{"compound": "V5Ir4Pt", "space_group": "P4/mmm", "method": "r2SCAN meta-GGA", "plasma frequency [eV]": 5.29, "rms Fermi velocity [×10⁵ m/s]": 3.89, "resistivity times mean free path [×10⁻¹⁶ Ω m²]": 7.60, "lowest plasma frequency [eV]": 4.21, "highest plasma frequency [eV]": 5.75, "resistivity times mean free path along best axis [×10⁻¹⁶ Ω m²]": 6.20}
{"compound": "orthorhombic Mg2FeCuGa4", "space_group": "Amm2", "method": "r2SCAN meta-GGA", "remark": "metallic, and in good metals electrons carry most of the heat", "bulk over shear modulus": 2.28, "longitudinal sound speed [km/s]": 4.77, "transverse sound speed [km/s]": 2.51, "mean sound speed [km/s]": 2.80, "Debye temperature [K]": 331, "minimum lattice thermal conductivity [W/(m K)]": 0.86}
{"compound": "Tl2Al2Sb2O7", "space_group": "P-3m1", "method": "r2SCAN meta-GGA", "electrons per atom (filled shells, Tl 6s)": 1.8, "band centre from the valence band top (filled shells, Tl 6s) [eV]": -2.72, "electrons per atom (filled shells, Tl 6p)": 0.6, "band centre from the valence band top (filled shells, Tl 6p) [eV]": -2.55, "electrons per atom (filled shells, Al 3p)": 0.7, "band centre from the valence band top (filled shells, Al 3p) [eV]": -3.37}
{"compound": "C4H2N5NaO", "space_group": "P21/c", "method": "r²SCAN+rVV10", "electrons per atom (filled shells, H 1s)": 0.4, "band centre from the valence band top (filled shells, H 1s) [eV]": -5.63}
{"compound": "cubic MgPdCuSi", "space_group": "F-43m", "method": "r2SCAN meta-GGA", "reflectance (450 nm) [%]": 49, "reflectance (550 nm) [%]": 44, "reflectance (633 nm) [%]": 31, "reflectance (650 nm) [%]": 27}
{"compound": "ScCu2Zn2Ga2", "space_group": "C2/m", "method": "r2SCAN meta-GGA", "elastic constant (C44) [GPa]": 26.9, "elastic constant (C55) [GPa]": 39.5, "elastic constant (C66) [GPa]": 66.4, "elastic constant (C15) [GPa]": -42.1, "elastic constant (C25) [GPa]": 18.8, "elastic constant (C35) [GPa]": 16.1}
{"compound": "Hf6NiGe2", "space_group": "P-62m", "method": "r2SCAN meta-GGA", "resistivity times mean free path along worst axis [×10⁻¹⁶ Ω m²]": 37.6}
{"compound": "monoclinic CsTlMnBr4", "space_group": "P21/m", "method": "r²SCAN+U+rVV10", "electron density of states mass [m_e]": 2.0, "effective density of conduction states at 300 K [per cm³]": 6.8e+19, "distance to the next conduction band of its spin [eV]": 0.08, "hole mass [m_e]": 1.6, "hole density of states mass [m_e]": 4.0, "effective density of valence states at 300 K [per cm³]": 2e+20}
{"compound": "RbBS2O8", "space_group": "P4/ncc", "method": "r2SCAN meta-GGA", "electrons per atom (filled shells, O 2p)": 4.8, "band centre from the valence band top (filled shells, O 2p) [eV]": -2.84}
{"compound": "orthorhombic C5H4O3N2", "space_group": "Cmc21", "method": "r²SCAN+rVV10", "mean Bader charge (C) [e]": 0.99, "mean Bader charge (H) [e]": 0.35, "mean Bader charge (O) [e]": -1.22, "mean Bader charge (N) [e]": -1.34}
{"compound": "Sc4RhZn3", "space_group": "Pmmm", "method": "r2SCAN meta-GGA", "width of hyperbolic range [eV]": 0.00, "mean interband ε2 from 800 to 2500 nm": 19}
{"compound": "orthorhombic BiCu3S3", "space_group": "P212121", "method": "r²SCAN + spin-orbit coupling", "valence spin splitting [meV]": 8, "valence spin splitting coefficient α [eV Å]": 0.06, "conduction spin splitting [meV]": 120, "conduction spin splitting coefficient α [eV Å]": 1.7}